We ran r2SCAN meta-GGA on CsC8 (P6/mmm) and found that its light transmittance τ_v of a 10 nm layer is 95 %, its hyperbolic bandwidth is 0.87 eV and its mean imaginary dielectric constant ε₂ due to interband transitions at wavelengths of 800 to 2500 nm is 4.3.
We ran r2SCAN meta-GGA on SrCa2 (P4/nmm) and found that its light transmittance τ_v of a 10 nm layer is 64 %, its hyperbolic bandwidth is 0.00 eV and its mean imaginary dielectric constant ε₂ due to interband transitions at wavelengths of 800 to 2500 nm is 22.
We ran r2SCAN+rVV10 on TaSeS (R3m) and found that its light transmittance τ_v of a 10 nm layer is 57 %, its hyperbolic bandwidth is 0.41 eV and its mean imaginary dielectric constant ε₂ due to interband transitions at wavelengths of 800 to 2500 nm is 1.7.
When CaHf2ZrN4 (Imma) is calculated with r2SCAN meta-GGA, the light transmittance τ_v of a 10 nm layer is 82 %, the hyperbolic bandwidth is 0.00 eV and the mean imaginary dielectric constant ε₂ due to interband transitions at wavelengths of 800 to 2500 nm is 6.2.
When SrF (Fddd) is calculated with r2SCAN meta-GGA, the light transmittance τ_v of a 10 nm layer is 82 %, the hyperbolic bandwidth is 0.14 eV and the mean imaginary dielectric constant ε₂ due to interband transitions at wavelengths of 800 to 2500 nm is 16.
When MgNb5O8 (P4/m) is calculated with r2SCAN meta-GGA, the light transmittance τ_v of a 10 nm layer is 35 %, the hyperbolic bandwidth is 0.00 eV and the mean imaginary dielectric constant ε₂ due to interband transitions at wavelengths of 800 to 2500 nm is 5.7.
We ran r2SCAN meta-GGA on Y8PSe4S3 (R-3m) and found that its light transmittance τ_v of a 10 nm layer is 67 %, its hyperbolic bandwidth is 0.43 eV and its mean imaginary dielectric constant ε₂ due to interband transitions at wavelengths of 800 to 2500 nm is 20.
We ran r2SCAN meta-GGA on Y6CSe2S3 (C2/m) and found that its light transmittance τ_v of a 10 nm layer is 75 %, its hyperbolic bandwidth is 0.13 eV and its mean imaginary dielectric constant ε₂ due to interband transitions at wavelengths of 800 to 2500 nm is 21.